Computed values

Tl3CeSc2S6 [C2/m] by r2SCAN+rVV10 -> number of 6s electrons per thallium atom in filled states 1.9, Tl 6s-band center vs. VBM (occupied states) -5.59 eV, number of 6p electrons per thallium atom in filled states 0.9, number of 5d electrons per cerium atom in filled states 1.8, number of 4f electrons per cerium atom in filled states 1.2, Ce 4f-band center vs. VBM (occupied states) -0.33 eV
Ti3IrPtIn3 [P-6] by DFT (r2SCAN) -> number of 3d electrons per titanium atom in filled states 2.9, centre of gravity of the occupied Ti 3d states with respect to the Fermi energy -2.18 eV, number of 5d electrons per iridium atom in filled states 7.9, centre of gravity of the occupied Ir 5d states with respect to the Fermi energy -3.53 eV, number of 5d electrons per platinum atom in filled states 8.9, centre of gravity of the occupied Pt 5d states with respect to the Fermi energy -4.11 eV
AgSnIrS3 [Cmcm] by DFT (r2SCAN) -> number of 4d electrons per silver atom in filled states 9.8, centre of gravity of the occupied Ag 4d states with respect to the Fermi energy -4.06 eV, number of 5s electrons per tin atom in filled states 1.5, centre of gravity of the occupied Sn 5s states with respect to the Fermi energy -6.71 eV, number of 5p electrons per tin atom in filled states 2.2, number of 5d electrons per iridium atom in filled states 7.5
Y4Ni3Zn [Pmm2] by DFT (r2SCAN) -> number of 4d electrons per yttrium atom in filled states 2.2, centre of gravity of the occupied Y 4d states with respect to the Fermi energy -1.83 eV, number of 3d electrons per nickel atom in filled states 8.9, centre of gravity of the occupied Ni 3d states with respect to the Fermi energy -1.80 eV, number of 3d electrons per zinc atom in filled states 9.9, centre of gravity of the occupied Zn 3d states with respect to the Fermi energy -7.43 eV
CaInSb [I4/mmm] by r2SCAN+rVV10 -> number of 5s electrons per indium atom in filled states 1.4, centre of gravity of the occupied In 5s states with respect to the Fermi energy -4.61 eV, number of 5p electrons per indium atom in filled states 1.9, number of 5s electrons per antimony atom in filled states 1.7, centre of gravity of the occupied Sb 5s states with respect to the Fermi energy -8.90 eV, number of 5p electrons per antimony atom in filled states 4.2
La5Mo4O16 [P1] by r2SCAN+U -> number of 2p electrons per oxygen atom in filled states 4.8, O 2p-band center vs. VBM (occupied states) -3.92 eV
Zr5Ir2Bi2 [Cmce] by DFT (r2SCAN) -> number of 6p electrons per bismuth atom in filled states 3.8, centre of gravity of the occupied Bi 6p states with respect to the Fermi energy -2.82 eV
C12H8Cu2N4S3 [P2/c] by r2SCAN+rVV10 -> number of 1s electrons per hydrogen atom in filled states 0.6, H 1s-band center vs. VBM (occupied states) -7.30 eV, number of 3p electrons per sulfur atom in filled states 4.1, S 3p-band center vs. VBM (occupied states) -4.32 eV
CsVAt3 [P63/mmc] by r2SCAN+rVV10 -> number of 5p electrons per cesium atom in filled states 6.0, Cs 5p-band center vs. VBM (occupied states) -8.81 eV, number of 3d electrons per vanadium atom in filled states 3.8, V 3d-band center vs. VBM (occupied states) -0.76 eV, number of 6p electrons per astatine atom in filled states 5.5, At 6p-band center vs. VBM (occupied states) -2.41 eV
TbCoSi3 [I4mm] by DFT (r2SCAN) -> number of 5d electrons per terbium atom in filled states 2.4, centre of gravity of the occupied Tb 5d states with respect to the Fermi energy -3.65 eV, number of 3d electrons per cobalt atom in filled states 8.1, centre of gravity of the occupied Co 3d states with respect to the Fermi energy -2.40 eV, number of 3p electrons per silicon atom in filled states 2.7, centre of gravity of the occupied Si 3p states with respect to the Fermi energy -4.30 eV
CsV2P5O16 [Pc] by r2SCAN+U -> number of 5p electrons per cesium atom in filled states 6.0, Cs 5p-band center vs. VBM (occupied states) -7.26 eV, number of 3d electrons per vanadium atom in filled states 3.0, V 3d-band center vs. VBM (occupied states) -2.27 eV, number of 3p electrons per phosphorus atom in filled states 1.1, P 3p-band center vs. VBM (occupied states) -7.15 eV
Ca2PdSnO6 [P21/c] by DFT (r2SCAN) -> number of 4d electrons per palladium atom in filled states 7.9, Pd 4d-band center vs. VBM (occupied states) -3.67 eV, number of 5s electrons per tin atom in filled states 0.6, Sn 5s-band center vs. VBM (occupied states) -6.98 eV, number of 5p electrons per tin atom in filled states 0.9, Sn 5p-band center vs. VBM (occupied states) -4.33 eV